CuAu<sub>2</sub>TaSe<sub>4</sub> [P-42m, No. 111] by DFT (r2SCAN) → electronic permittivity by r2SCAN 7.33
CsLuHf<sub>2</sub>O<sub>6</sub> [Immm, No. 71], gap: HSE06, wavelength: 589, thickness: 500 by r²SCAN+rVV10 → calculated Kane energy of the transition across the least direct gap 0.90 eV
nickel orthotitanate [Fd-3m, No. 227] by r²SCAN+U → density 5.23 g/cm³, energy above competing phases 3 meV/atom
β-niobium oxynitride by DFT (r2SCAN) → density 6.35 g/cm³, energy above competing phases -68 meV/atom, cohesive energy 6.68 eV/atom
Hf2NbCo4RhB2 [P4/mbm] by DFT (r2SCAN) → net magnetic moment 0.38 μB/atom
MoBr<sub>6</sub>Cl<sub>2</sub> [P2<sub>1</sub>/m, No. 11] by DFT (r2SCAN) → calculated least direct gap 0.24 eV
Li<sub>3</sub>Mn<sub>2</sub>Sn<sub>2</sub> [P4mm, No. 99] by DFT (r2SCAN) → formation energy -0.24 eV/atom
MnPdBi [F-43m] by r²SCAN+rVV10 → volume 21.2 Å³/atom